First-principles data

| formula | symmetry | system | functional | remark | result |
|---|---|---|---|---|---|
| cubic Sc2RhZn | Fm-3m, cubic | (110) surface, 9.2 Å thick film | r²SCAN+rVV10 | - | DOS within ~0.2 eV of EF 0.826 states/eV per atom |
| hexagonal Zr3Ti3GaBi2 | P-62m, hexagonal | - | AM05 | doubtful: it includes the strain energy of another functional's geometry | formation energy per atom -0.46 eV atom⁻¹ |
| monoclinic ScBi2S4Cl | C2/m, monoclinic | (010) surface, 7.8 Å thick film | PET-OMat-S (machine-learned potential) | - | specific surface energy 0.36 J m-2 |
| tetragonal Co5WSi4 | P4/mmm, tetragonal | - | r²SCAN | - | total magnetic moment per atom 0.42 μB/atom |